With PBEsol, we obtain for ordered Sn0.25Si0.25Ge0.5 (P-4m2) an E_form of 0.06 eV per atom.
With r²SCAN, we obtain for Co6WNb (P-6m2) an E_form of 0.04 eV per atom.
With SCAN, we obtain for CaGe2 (I4/mmm) an E_form of -0.19 eV per atom.
Calculations on AlCu2Ru (F-43m) with AM05 (remark: doubtful: it includes the strain energy of another functional's geometry) yield an E_form of -0.14 eV per atom.
Calculations on ordered K0.75Na1.25S (P-43m) with r2SCAN+D4 (remark: doubtful: it includes the strain energy of another functional's geometry) yield an E_form of -1.23 eV per atom.
With rSCAN, we obtain for Ga2BAs2Sb (I-4m2) (remark: doubtful: it includes the strain energy of another functional's geometry) an E_form of -0.01 eV per atom.
With LDA, we obtain for ZnBeSeTe (R3m) an E_form of -0.54 eV per atom.
With PBE, we obtain for V2TlS2 (I4/mmm) an E_form of -0.65 eV per atom.